First-principles data

We ran HSE06 on V on In's site in zinc-blende InP in F-43m (neutral, 2 unpaired electrons) and found that its on-site force constant of V (in any direction) is 11.1 eV/Å².

We ran HSE06 ΔSCF on r²SCAN+rVV10 geometries on a Br atom (in AlBr2; bonded to Al; accepting 3 H bonds from N; one of 2 alike) of the adsorbed product of the step N-H* + AlBr3 → N-AlBr2* + HBr on AlN(10-10) with one NH2 on each surface Al atom and one H on each surface N atom (coverage 1.08 × 10¹⁴ cm⁻²) (remark: not checked against measurements; the product may have lower forms) and found that its core-level Br 3d5/2 binding-energy shift (relative to Br bonded to Al in gaseous AlBr3) is -3.21 eV.

When an interstitial N2 molecule in amorphous In-Ga-Zn oxide (In:Ga:Zn = 1:1:2) (mean over sites beside voids, Fermi level at the conduction band minimum, against N2 gas) is calculated with HSE06 (relaxed in HSE06) (remark: a learned potential made the glass; not checked against measurements; without dispersion), the formation energy (charge 0) is 1.13 eV.

We ran PBEsol ΔSCF on r²SCAN+rVV10 geometries on an N atom (bonded to 2 H and C, and to Cu of the surface; one of 2 alike) of intact adsorbed ethylenediamine on bare (111)-oriented copper surface (coverage 1.14 × 10¹⁴ cm⁻²) (remark: not checked against measurements) and found that its core-level N 1s binding-energy shift (relative to N bonded to 2 H and C in gaseous ethylenediamine, 1.47 Å from its heavy neighbour, after adding the adsorbate-free surface's work function) is -0.19 eV.

When rutile TiO2 ((101) film strained 50% of the way to the lattice of RuO2, space group P21/c, the ideal rutile cell's axes) is calculated with r²SCAN+rVV10 (remark: this method missed its lab check; r2SCAN+rVV10 missed a lab check of how strain shifts anatase's soft mode; undoped rutile TiO2 comes out much too soft), the soft-mode frequency along a is 113 cm-1, the soft-mode frequency along b is 131 cm-1, the soft-mode frequency along c is 113 cm-1, the soft-mode share of the ionic permittivity along a is 0.65, the soft-mode share of the ionic permittivity along b is 0.96 and the soft-mode share of the ionic permittivity along c is 0.46.

When Ru at the coincidence interface of Rh(111) with β-Si3N4(0001) (one solute atom per 1.56 nm², matched at 25:3 surface cells, rotated by 30°, Si3N4 strained by 2% and 2%) is calculated with RPBE (remark: the same calculation in r2SCAN missed its lab check; an idealized interface, with no sites tried inside the Si3N4; includes a transfer of charge that parted faces wouldn't have), the Rice-Wang change in the work of separation per solute atom (negative if embrittling) (solute on the Si3N4 fracture surface) is 2.33 eV.

We ran DD-PBE0 on HSE06 geometries on a complex of an aluminum-on-zinc substitution and an indium monovacancy in InGaZnO4 in P2/m (Ga and Zn ordered in rows, charge -1, spin 1/2, on the In site with 6 O at a mean 2.19 Å, about Cs symmetry, nucleus: O with 1 Zn at 2.02 Å and 2 In at 2.22 to 2.23 Å, with the most spin) and found that its isotropic ¹⁷O hyperfine coupling a is -50.6 MHz, its axial ¹⁷O hyperfine coupling b (A∥ = a + 2b) is -133 MHz, its quadrupole coupling eQVzz/h of ¹⁷O is -14.6 MHz and its net spin on the atom (in its Voronoi cell) is 0.928 electrons.

When gaseous WOCl4(NCMe)⁻ (doublet, in loosely held pieces, anion of: (acetonitrile)tetrachlorooxotungsten) is calculated with ωB97X-D3(BJ), the W-O distance is 1.671 Å, the shortest W-Cl distance is 2.354 Å and the W-N distance is 6.280 Å.